Ta2MoPd (space group Fm-3m) was studied in r2SCAN meta-GGA, where its volumetric mass density equals 14.13 g/cm³, its mean nearest-neighbour distance equals 2.782 Å, its unit-cell edge length a equals 6.425 Å and its mean bond length between the Ta site and its 8 nearest neighbours equals 2.782 Å.
Within r2SCAN meta-GGA, tetragonal Ag2AlBS4 (space group I-4, no. 82) is found to have a volumetric mass density of 4.250 g/cm³, a mean nearest-neighbour distance of 2.137 Å, a unit-cell edge length a of 5.589 Å, a c-axis lattice parameter of 9.549 Å and a mean bond length between the Al site and its 4 nearest neighbours of 2.265 Å.
monoclinic Zn2Cd3SeS4 (space group Cm, no. 8) was studied in r2SCAN meta-GGA, where its volumetric mass density equals 4.763 g/cm³, its mean nearest-neighbour distance equals 2.431 Å, its unit-cell edge length a equals 13.42 Å, its cell length b equals 4.035 Å, its c-axis lattice parameter equals 9.931 Å and its conventional unit cell angle β equals 118.9 deg.
Within r2SCAN meta-GGA, Sn2Zn3O5 (space group R3m) is found to have a volumetric mass density of 5.972 g/cm³, a mean nearest-neighbour distance of 2.029 Å, a unit-cell edge length a of 3.273 Å, a c-axis lattice parameter of 46.19 Å and a mean bond length between the Sn site and its 4 nearest neighbours of 2.348 Å.
tetragonal Li4BaN2 (space group I41/amd, no. 141) was studied in GGA-PBEsol, where its volumetric mass density equals 3.148 g/cm³, its mean nearest-neighbour distance equals 2.088 Å, its unit-cell edge length a equals 3.822 Å, its c-axis lattice parameter equals 27.89 Å and its mean bond length between the Ba site and its 6 nearest neighbours equals 2.797 Å.
Within r2SCAN meta-GGA, tetragonal SrAgSeCl (space group P4/nmm, no. 129) is found to have a volumetric mass density of 5.279 g/cm³, a mean nearest-neighbour distance of 2.852 Å, a unit-cell edge length a of 4.512 Å, a c-axis lattice parameter of 9.579 Å and a mean bond length between the Se site and its 4 nearest neighbours of 2.792 Å.
tetragonal Zn4SeSPo2 (space group I-4, no. 82) was studied in r2SCAN meta-GGA, where its volumetric mass density equals 6.344 g/cm³, its mean nearest-neighbour distance equals 2.468 Å, its unit-cell edge length a equals 5.928 Å, its c-axis lattice parameter equals 11.78 Å and its mean bond length between the Zn site and its 4 nearest neighbours equals 2.570 Å.
Within r2SCAN meta-GGA, cubic W6RhNi (space group Pm-3, no. 200) is found to have a volumetric mass density of 17.46 g/cm³, a mean nearest-neighbour distance of 2.532 Å, a unit-cell edge length a of 4.936 Å and a mean bond length between the W site and its 14 nearest neighbours of 2.868 Å.
Within r2SCAN meta-GGA, orthorhombic Nb2Rh4ZnHg (space group Cmmm, no. 65) is found to have a volumetric mass density of 11.73 g/cm³, a mean nearest-neighbour distance of 2.721 Å, a unit-cell edge length a of 5.818 Å, a cell length b of 7.190 Å, a c-axis lattice parameter of 5.843 Å and a mean interatomic distance between zinc and its 12 nearest neighbouring atoms of 2.776 Å.
Within r2SCAN meta-GGA, orthorhombic Sr5CaAs4P2 (space group Amm2, no. 38) is found to have a volumetric mass density of 3.963 g/cm³, a mean nearest-neighbour distance of 2.773 Å, a unit-cell edge length a of 6.134 Å, a cell length b of 14.14 Å, a c-axis lattice parameter of 8.116 Å and a mean interatomic distance between calcium and its 6 nearest neighbouring atoms of 3.065 Å.
half-Heusler MgPtSb (space group F-43m) (+0.5% biaxial strain in the (110) plane) was studied in r2SCAN meta-GGA, where its volumetric mass density equals 9.047 g/cm³, its mean nearest-neighbour distance equals 2.725 Å, its shortest Sb nearest-neighbour distance equals 2.726 Å, its distance from antimony to the furthest atom in its first coordination sphere equals 2.733 Å and its perpendicular strain ε_⊥ along the (110) normal equals -0.504 %.
monoclinic ZrTaSn2S4Se4 (space group C2/m, no. 12) was studied in r2SCAN+rVV10, where its volumetric mass density equals 5.677 g/cm³, its mean nearest-neighbour distance equals 2.594 Å, its unit-cell edge length a equals 25.02 Å, its cell length b equals 3.643 Å, its c-axis lattice parameter equals 6.326 Å and its conventional unit cell angle β equals 104.6 deg.
Within r2SCAN meta-GGA, TiTaNb2 (space group F-43m) is found to have a volumetric mass density of 9.698 g/cm³, a mean nearest-neighbour distance of 2.846 Å, a unit-cell edge length a of 6.573 Å and a mean bond length between the Nb site and its 8 nearest neighbours of 2.846 Å.
Within GGA-PBEsol, orthorhombic Mo3TiC4 (space group Cmmm, no. 65) is found to have a volumetric mass density of 7.929 g/cm³, a mean nearest-neighbour distance of 2.150 Å, a unit-cell edge length a of 6.108 Å, a cell length b of 8.626 Å, a c-axis lattice parameter of 3.051 Å and a mean bond length between the Mo site and its 6 nearest neighbours of 2.163 Å.
cubic CaLaCoGa (space group F-43m, no. 216) was studied in r2SCAN meta-GGA (remark: not the ground state), where its volumetric mass density equals 5.234 g/cm³, its mean nearest-neighbour distance equals 3.165 Å, its unit-cell edge length a equals 7.309 Å and its mean bond length between the Co site and its 8 nearest neighbours equals 3.165 Å.
orthorhombic W4Pd (space group Fmmm, no. 69) was studied in GGA-PBEsol, where its volumetric mass density equals 18.13 g/cm³, its mean nearest-neighbour distance equals 2.706 Å, its unit-cell edge length a equals 3.203 Å, its cell length b equals 4.364 Å, its c-axis lattice parameter equals 22.07 Å and its mean bond length between the W site and its 14 nearest neighbours equals 2.899 Å.